H at an interstitial site in amorphous In-Zn oxide (In:Zn = 1:2 at. ratio), q = -1, d(H–Zn) = 1.82 Å, d(H–In) = 1.96 Å, d_min(H···O) = 2.61 Å
functional: r2SCAN
remark: a learned potential made the glass; this method's wavenumbers just missed their lab check
highest-frequency H vibrational mode (harmonic): 1248 1/cm
H Bader charge: -0.47 e

hydrogen substituting for oxygen (H_O) in a-InGaZnO4 at a low density of 5.53 g/cm³, two H–Zn bonds (1.69 Å, 1.69 Å), first O neighbour of H at 2.74 Å, defect in the -1 charge state
functional: r2SCAN
remark: a learned potential made the glass; this method's wavenumbers just missed their lab check
highest-frequency H vibrational mode (harmonic): 1533 1/cm
H Bader charge: -0.45 e